Simulation summary

Task: estimate the DFT (r2SCAN) result for Mn3Ni2Zn in C2/m.
Answer: magnetization M 0.00 Bohr magnetons per atom

Q: What does HSE06 with spin-orbit coupling where it matters give for PtSnTe2Cl2 in R-3m?
A: The effective mass of electrons is 0.47 m_0.

Task: estimate the r2SCAN+rVV10 result for ordered Mg0.5Zn0.5Se in Pmn21.
Answer: theoretical Eg^dir 2.49 eV

Q: What does DFT (r2SCAN) give for LiSc3O3 in Pm-3m?
A: The width of the hyperbolic energy window is 0.00 eV, the C* value in CIELAB colour space is 5, the CIELAB lightness is 64, the a* value is 2, the b* is -5 and the smallest principal plasma frequency ħω_p is 3.15 eV.

Q: What does r2SCAN+rVV10 give for Sr4Sb2Se in I-42d?
A: The K0 is 36 GPa.

Task: estimate the hybrid DFT (HSE06) result for Pb3WO6 in R3.
Answer: theoretical Eg^dir 3.55 eV, theoretical fundamental gap including spin–orbit effects 2.99 eV, crystal density 9.02 g/cm3 and E_compound − E_competing phases 76 meV per atom

Q: What does phonons alone in r2SCAN, at 300 K give for ScTi4C4O in I4/mmm (spin-orbit: if heavy)?
A: The intrinsic (phonon-limited) resistivity ρ at 300 K is 15.11 μΩ·cm and the r2SCAN electron mean free path at 300 K, including any spin-orbit correction is 14.6 nm.

Q: What does DFT (r2SCAN) give for CoAsTe(100) surface in P213 (non-spin-polarized)?
A: The surface formation energy is 0.84 J m⁻².

Q: What does DFT (r2SCAN) give for TiRhPt6BeSi(114) surface in Imm2?
A: The surface formation energy is 2.05 J m⁻².

When NiSi2 (Fm-3m) is measured, the density is 4.86 g/cm³.
Q: What does DFT (r2SCAN) give for NiSi2 in Fm-3m?
A: The crystal density is 4.89 g/cm3, the E_compound − E_competing phases is -30 meV per atom, the cohesive energy Ec is 5.01 eV atom⁻¹ and the DOS at EF is 0.27 per eV per atom.

Task: estimate the DFT (r2SCAN) result for Cs4NbInP4 in P21212.
Answer: theoretical electronic band gap 1.21 eV

Q: What does r2SCAN+rVV10 give for Ag3Ge5P6(110) surface in I-43m (remark: may be polar)?
A: The surface formation energy is 1.15 J m⁻².